Calculated properties

Compound, Space group, System, Theory, Remark, Result
Mo3Si, "Pm-3n, #223", "point defect P(i), most stable site, P taken from PH3 with release of H2", r2SCAN+rVV10 on rescaled r2SCAN geometries, not checked against measurements, solution energy E_sol excluding zero-point energy 5.34 eV; ZPE-corrected solution energy (ZPE from r2SCAN) 5.17 eV
Si36O75H6 model of amorphous SiO2 with a 1:6 OH-to-Si ratio, -, "one NO molecule, at one cell's lowest site, centred 3.19 Å from the nearest atom of the undisturbed glass, closest contact N to O 2.99 Å", PBE0-D3(BJ) on r2SCAN+rVV10 geometries, not checked against measurements; the glass is a bond-switching model; the search can miss sites where the gas takes an electron or reacts, E(host + dissolved gas) − E(host) − E(free gas) -0.30 eV
Ti3SiC2, "P63/mmc, #194", point defect Ag(C), PBEsol on r2SCAN geometries, not checked against measurements, "defect formation energy of dissolved Ag, carbon chemical potential from diamond, Ag from its bulk 6.34 eV"
an extra Ir atom in amorphous silicon oxycarbide with 9% C and no H, -, "charge +3, Fermi level at mid-gap, mean over cells' lowest sites", r²SCAN, not checked against measurements; the glass is a bond-switching model, dissolution energy relative to bulk Ir 8.48 eV; incorporation energy relative to an isolated Ir atom 1.37 eV
ZrSi2, Cmcm, "interstitial He, most stable site, He next to 5 Si, He taken from He gas", r²SCAN, not checked against measurements, solution energy E_sol excluding zero-point energy 3.12 eV; dissolution energy including zero-point vibrational energy 3.24 eV
glassy Al3O3N, -, "one Ne atom, at one cell's lowest site, centred 2.2 Å from the nearest atom of the undisturbed glass, closest contact Ne to O 2.36 Å", r2SCAN+rVV10, not checked against measurements; a learned potential made the glass, E(host + dissolved gas) − E(host) − E(free gas) 0.55 eV; zero-point vibrational energy (ZPVE) correction to the solution energy 0.03 eV
RhSi, Pnma, La on Rh's site, RPBE on r2SCAN geometries, not checked against measurements, "La impurity formation energy, referenced to bulk La and bulk Rh 3.20 eV"
interstitially incorporated Cr in amorphous Si3N4, -, "charge 0, mean over cells' lowest sites", r2SCAN+rVV10 on r2SCAN geometries, not checked against measurements; a learned potential made the glass; the guest binds to a flaw of the glass in some cells; the glass settled further in some cells, dissolution energy relative to bulk Cr 0.32 eV; incorporation energy relative to an isolated Cr atom -3.43 eV
Ta4N3, I4/mmm, "Au on N's site, vacancy-ordered rock-salt structure, the lowest of the inequivalent sites", r²SCAN, not checked against measurements; the ideal crystal is unstable in this method, "Au impurity formation energy, referenced to bulk Au and N2 8.16 eV"
interstitially incorporated La in amorphous Ru37Ta37N26, -, "relaxed from the largest voids, mean over sites", RPBE on r2SCAN geometries, not checked against measurements; a learned potential made the glass, dissolution energy relative to bulk La 0.48 eV
TiAlN2, I41/amd, "C trapped at a vacancy of Ti, C next to 1 N, one Al atom moved from its own site to a site of Ti, host N displaced off the lattice sites, including the vacancy's formation, C taken from CH4 with release of H2, removed Ti referred to the pure element", r²SCAN, not checked against measurements; a site further from the vacancy may bind it more, solution energy E_sol excluding zero-point energy 8.22 eV; dissolution energy including zero-point vibrational energy 7.70 eV
NiSi2, "Fm-3m, #225", "point defect Pd(Si), rich limits set by the pure elements or spontaneous vacancies, ignoring other compounds", RPBE on r2SCAN geometries, not checked against measurements; may not be converged with the cell's size, "Pd impurity formation energy in the Ni-rich limit, referenced to bulk Pd -1.22 eV; Pd impurity formation energy in the Si-rich limit, referenced to bulk Pd -0.75 eV"
extra cesium atom in porous organosilicate glass (SiCOH) with a 2:3 methyl-to-Si ratio, -, "charge +1, Fermi level at mid-gap, mean over cells' lowest sites", PBEsol on r2SCAN geometries, not checked against measurements; the glass is a bond-switching model, dissolution energy relative to bulk Cs -1.82 eV; incorporation energy relative to an isolated Cs atom -2.59 eV
interstitially incorporated Ag in amorphous La2Si2O7, -, "charge -1, Fermi level at mid-gap, mean over cells' lowest sites", r2SCAN+rVV10 on r2SCAN geometries, not checked against measurements; a learned potential made the glass, dissolution energy relative to bulk Ag 2.97 eV; incorporation energy relative to an isolated Ag atom -0.20 eV
TaTiN2, "I41/amd, #141", "point defect Ag(i), an ordered alloy", r²SCAN, not checked against measurements; it pushes an atom of N off its site, "dissolution energy of Ag, referenced to bulk Ag 11.00 eV"
excess V atom in non-crystalline Ta39Al14N47, -, "relaxed from the largest voids, mean over sites", PBEsol on r2SCAN geometries, not checked against measurements; a learned potential made the glass, dissolution energy relative to bulk V 0.67 eV
an extra Zn atom in amorphous ZrB2, -, "relaxed from the largest voids, mean over sites", r²SCAN, not checked against measurements; a learned potential made the glass, dissolution energy relative to bulk Zn 0.62 eV
CoSi, P213, "interstitial Cl, most stable site, Cl next to 2 Co and 2 Si, host Si displaced off the lattice sites, Cl taken from Cl2 gas", r2SCAN+rVV10 on rescaled r2SCAN geometries, "not checked against measurements; the small cell strains the interstitial, raising its energy", solution energy E_sol excluding zero-point energy 8.79 eV; ZPE-corrected solution energy (ZPE from r2SCAN) 8.85 eV
Ta2N, "P-31m, #162", "point defect C(i), most stable site, C taken from CH4 with release of H2", PBEsol on rescaled r2SCAN geometries, "not checked against measurements; the lowest interstitial has a host atom off its site, which may take a high barrier to reach; in the undisturbed crystal it would dissolve less, bind to vacancies more strongly and perhaps move faster", solution energy E_sol excluding zero-point energy 0.99 eV; ZPE-corrected solution energy (ZPE from r2SCAN) 0.46 eV
TaN, "P-6m2, #187", "point defect Fe(Ta), rich limits set by the pure elements or spontaneous vacancies, ignoring other compounds", r²SCAN, not checked against measurements, "Fe impurity formation energy in the Ta-rich limit, referenced to bulk Fe 2.74 eV; Fe impurity formation energy in the N-rich limit, referenced to bulk Fe 0.08 eV"
an extra Zn atom in amorphous Zr2Al2O7, -, "charge +2, Fermi level at mid-gap, mean over cells' lowest sites", HSE06 on r2SCAN geometries, not checked against measurements; a learned potential made the glass, incorporation energy relative to an isolated Zn atom -1.66 eV
Ta4N5, "I4/m, #87", "point defect Ni(N), the lowest of the inequivalent sites, rich limits set by the pure elements or spontaneous vacancies, ignoring other compounds", PBEsol on r2SCAN geometries, not checked against measurements, "Ni impurity formation energy in the Ta-rich limit, referenced to bulk Ni 0.84 eV; Ni impurity formation energy in the N-rich limit, referenced to bulk Ni 3.11 eV"
MoC, "P-6m2, #187", point defect Au(Mo), RPBE on r2SCAN geometries, not checked against measurements, "Au impurity formation energy, referenced to bulk Au and bulk Mo 4.81 eV"
Pd2Si, "P-62m, #189", "point defect Os(Pd), the lowest of the inequivalent sites, rich limits set by the pure elements or spontaneous vacancies, ignoring other compounds", PBEsol on r2SCAN geometries, not checked against measurements, "Os impurity formation energy in the Pd-rich limit, referenced to bulk Os 1.72 eV; Os impurity formation energy in the Si-rich limit, referenced to bulk Os 0.57 eV"
TiN, "Fm-3m, #225", point defect Re(i), RPBE on r2SCAN geometries, not checked against measurements, "dissolution energy of Re, referenced to bulk Re 10.33 eV"
an extra Bi atom in porous organosilicate glass (SiCOH) with two methyl groups to three Si, -, "charge +2, Fermi level at mid-gap, mean over cells' lowest sites", r²SCAN, not checked against measurements; the glass is a bond-switching model, dissolution energy relative to bulk Bi 5.41 eV; incorporation energy relative to an isolated Bi atom 3.13 eV
TiSi2, "Fddd, #70", "point defect Ir(Si), rich limits set by the pure elements or spontaneous vacancies, ignoring other compounds", r²SCAN, not checked against measurements, "Ir impurity formation energy in the Ti-rich limit, referenced to bulk Ir 0.09 eV; Ir impurity formation energy in the Si-rich limit, referenced to bulk Ir 0.88 eV"
Cu, Fm-3m, Y on Cu's site, r²SCAN, not checked against measurements, "dissolution energy of Y, referenced to bulk Y 0.86 eV"
MoN, "Pnma, #62", point defect Ta(Mo), r²SCAN, "not checked against measurements; the perfect host can distort, which makes this less sure", "Ta impurity formation energy, referenced to bulk Ta and bulk Mo -1.17 eV"
AlMo3, "Pm-3n, #223", "point defect Na(Mo), rich limits set by the pure elements or spontaneous vacancies, ignoring other compounds", PBEsol on r2SCAN geometries, not checked against measurements, "Na impurity formation energy in the Mo-rich limit, referenced to bulk Na 3.92 eV; Na impurity formation energy in the Al-rich limit, referenced to bulk Na 3.60 eV"
interstitially incorporated Mo in amorphous Hf2Si2O5N2, -, "charge 0, mean over cells' lowest sites", r²SCAN, not checked against measurements; a learned potential made the glass, dissolution energy relative to bulk Mo 3.09 eV; incorporation energy relative to an isolated Mo atom -2.53 eV
extra germanium atom in porous organosilicate glass (SiCOH) with a 2:3 methyl-to-Si ratio, -, "charge +1, Fermi level at mid-gap, mean over cells' lowest sites", HSE06 on r2SCAN geometries, not checked against measurements; the glass is a bond-switching model, incorporation energy relative to an isolated Ge atom -0.82 eV